According to r2SCAN, Hf1 Nb1 Ta2 (Immm) has a wavelength (dip in reflectance) of 500 nm and a reflectance (dip in reflectance) of 41 %.
According to r2SCAN, SrPtSn4 (Cmcm) has a width of hyperbolic range of 0.00 eV and a mean interband ε2 from 800 to 2500 nm of 49.
According to r2SCAN, TaVPt6 (P4/mmm) has an interband ε2 (0.5 eV) of 31, an interband ε2 (0.75 eV) of 33, an interband ε2 (1 eV) of 37, an interband ε2 (1.25 eV) of 40, an interband ε2 (1.5 eV) of 33 and an interband ε2 (2 eV) of 35.
According to r2SCAN+rVV10, SrCaPo2 (R-3m) has an energy of formation of -1.69 eV/atom.
At the r2SCAN level, Nb1 Pt9 Y2 (P4/mmm) shows a computed band gap of 0.00 eV.
At the r2SCAN level, RhPd5Zn6 (Cmmm) shows a shear modulus of 43.7 GPa, a Young's modulus of 121 GPa, a Poisson ratio of 0.38, a density of 10.3 g/cm³, a hydrostatic bulk modulus of 166 GPa and a universal anisotropy index of 8.0.
At the r2SCAN+rVV10 level, Cs2 Hg1 Se8 Sn3 (P2_12_12_1) shows an energy above hull of 0.0 meV/atom, a cohesive energy of 3.17 eV/atom, a density of 5.17 g/cm³ and a formation energy with spin-orbit coupling of -0.722 eV/atom. When Cs2 Hg1 Se8 Sn3 (P212121) is measured, the density is 5.194 g/cm³ (orthorhombic, X-ray).
At the r2SCAN+rVV10 level, C15H11BrO3S (P-1) shows a quadrupole coupling size (Br) of 610 MHz and a highest NQR line (Br) of 306 MHz.
At the r2SCAN+rVV10 level, Ca6Sn2NS (Fm-3m) shows an absorption of a small sphere in water (400 to 700 nm) of 9.1 μm²/μm³ and an absorption of a small sphere in water (700 to 1350 nm) of 5.8 μm²/μm³.
According to r2SCAN shifted to the HSE06 gap, NaGdRe4O16·4H2O (P-4n2) has a refractive index at long wavelengths of 1.81, an electronic permittivity of 3.29, a refractive index at 589 nm of 1.85, a birefringence at long wavelengths of 0.021, a birefringence at 589 nm of 0.022 and a Abbe number of 32.
According to r2SCAN+rVV10, La2AlSe (Cmcm) has a permittivity at 633 nm (ε1) of 0.19 and a permittivity at 633 nm (ε2) of 11.
At the r2SCAN + spin-orbit coupling level, Cl6 Sc1 Sr1 Tl1 (P-31c) shows a r2SCAN gap with the coupling of 3.52 eV.